DFT results

DFT-LDA gives Pt replacing Ni in CuNi₄Zr [F4̄3m] (substituted fraction x = 1/16) a density of states N(E) averaged over approximately E_F ± 0.4 eV of 0.708 states/eV per atom.

WC gives Sn replacing Ga (next to 1 Ga and 3 Te) in a sheet of ordered GaTe₀.₅S₀.₅ (substituted fraction x = 1/18) (remark: doubtful) a total spin moment m_s of the cell of 0.497 μB and a largest local spin magnetic moment μ_spin of 0.095 μB.

GGA-PBEsol predicts that In₂LaTlCl₆ [R3] (remark: doubtful) has a unit-cell parameter c of 19.00 Å.

GAM predicts that a Mg₂SrF₆(112̄0) slab [P3̄1m] (10.5 Å slab) (remark: doubtful: it includes the strain energy of another functional's geometry) has a surface energy σ of 0.7 J m⁻².

GGA-PBEsol gives Au substituting for Pd (3-fold site) in Sr2Pd4As3 [I-4m2] (1 in 20) a density of states N(E) averaged over approximately E_F ± 0.4 eV of 0.407 states/eV per atom.

GGA-PBEsol gives the (11-20) surface of TiPtGa [P63/mmc] (6.5 Å film) a surface energy σ of 2.0 J m⁻².

DFT-LDA predicts that SnCr₄Nb₄ [Imm2] has a density of states N(E) averaged over approximately E_F ± 0.4 eV of 0.923 states/eV per atom.

TPSS predicts that an Al₃GaAs₃Sb(112̄0) slab [P3m1] (10.2 Å slab) (remark: doubtful: it includes the strain energy of another functional's geometry) has a surface energy σ of 0.5 J m⁻².

DFT-LDA gives a neutral Si vacancy (site 2 of 5) in Ge7Si5 [Pm] (24-atom cell, Si-rich) (remark: doubtful: it includes the strain energy of another functional's geometry) a ΔE_f of 3.0 eV.

r²SCAN gives the (100) surface plane of uranium borocarbide (UBC) [Cmcm] (9.0 Å slab) a mean nearest-neighbour distance of 1.817 Å, a geometric slab thickness excluding atomic radii of 6.980 Å and a min. internuclear distance of 1.577 Å.

GGA-PBEsol predicts that the (10-11) surface of SrSn2Ge2 [P-3m1] (10.6 Å film) has a calculated VBM–CBM gap of 0.0 eV.

SOGGA11 predicts that Fe replacing Si (site 1 of 2) in beta-B₃Si (substituted fraction x = 1/8) has a calculated E_gap (HOMO-LUMO) of 0.029 eV.

GGA-PBEsol predicts that Bi₂AgSbTe₄ [I4/mmm] has a density of states N(E) averaged over approximately E_F ± 0.4 eV of 0.478 states/eV per atom and a max. Γ phonon freq. (computed cell) of 125.4 1/cm.

HSEsol gives neutral antisite Zn on the Sr sublattice in ZnSrOTe [P6₃mc] (calculated in a cell of 32 atoms) a calculated largest energy gap near the Fermi level of 2.253 eV and a calculated E_gap (HOMO-LUMO) of 2.253 eV.

r²SCAN predicts that Si replacing Ga in ordered In₀.₅Ga₀.₅As [R3̄m] (substituted fraction x = 1/7) has a substitutional energy of 0.4 eV.

HSE predicts that a neutral interstitial H atom in AgAuHf [I4mm] (calculated in a cell of 27 atoms) has a density of states N(E) averaged over approximately E_F ± 0.4 eV of 0.305 states/eV per atom.

r²SCAN gives Mo₅V₅Nb₂ [C2/m] a cell length a of 13.17 Å, a b-axis length of 4.323 Å and a unit-cell parameter c of 7.690 Å.

GGA-PBEsol predicts that a neutral Se vacancy in Ge4SSeTe2 [R3m] (32-atom cell) has an average outward displacement of the defect's nearest neighbors of -0.637 Å and a maximum atomic displacement in the host lattice of 3.139 Å.

HSE predicts that a neutral Pd-on-Sc antisite (11-fold site) in Sc5Pd2As [Fmmm] (32-atom cell) has a density of states N(E) averaged over approximately E_F ± 0.4 eV of 0.576 states/eV per atom.

rev-vdW-DF2 gives a two-dimensional crystal of stibnite antimony trisulfide [Pnma] (2L) a hole eff. mass (directional harmonic avg.) of 0.799 m_0.

r²SCAN predicts that an IrPTe(001) slab [P2₁/c] (12.1 Å slab) has an electron affinity χ of 4.6 eV.

r²SCAN predicts that a neutral interstitial H atom in Al₂PtHf₆ [P6̄2m] (calculated in a cell of 27 atoms) has a maximum atomic displacement in the host lattice of 0.143 Å.

MS2 gives the (001) surface plane of beryllium diphosphide (BeP₂) [P4₁2₁2] (12.7 Å slab) (remark: doubtful: it includes the strain energy of another functional's geometry) a surface energy σ of 0.8 J m⁻².

HSE12 predicts that Ag₂N₂C₂SO [Pm] has a CBM effective mass of 0.69 m_0.

vdW-DF-C09 gives an Ir₃Y₂LaMg₃(010) slab [Amm2] (12.5 Å slab) (remark: doubtful: it includes the strain energy of another functional's geometry) a surface energy σ of 1.7 J m⁻².

r²SCAN predicts that Nb substituting for Ti (site 1 of 2) in Ti3Sn [I4/mmm] (1 in 27) has a cell length a of 4.048 Å, a unit-cell parameter c of 8.778 Å, a doped-site bond distance d_avg, averaged over the 12 nearest neighbours of 2.958 Å and a relative variation of the volume per atom of 0.215 %.

r²SCAN predicts that Hg substituting for Zn in BaZnIn3 [I4mm] (1 in 5) has a density of states N(E) averaged over approximately E_F ± 0.4 eV of 0.352 states/eV per atom.

r²SCAN+SOC predicts that ordered Hg₀.₆Zn₀.₄Se [Cm] has a calculated E_gap (HOMO-LUMO) of 0.053 eV.

HSE06+D3(BJ) gives a two-dimensional crystal of Mo₄WS₅Se₅ [Cm] (2L) a calculated VBM–CBM gap of 1.7 eV.

r²SCAN gives Ga₆InAs₇ [R3m] a cell length a of 4.052 Å and a unit-cell parameter c of 69.57 Å.

GGA-PBEsol gives europium hydride bromide (EuHBr) [P4/nmm] a formation energy per atom of -1.5 eV per atom.

r²SCAN gives a SnRh(101̄0) slab [P6₃/mmc] (10.1 Å slab) a surface energy σ of 1.2 J m⁻².